Calculated properties

HISS gives In5Sr(10-10) surface in P6/mmm (9.0 Å film) (remark: doubtful: it includes the strain energy of another functional's geometry) a surface formation energy of 0.59 J/m^2.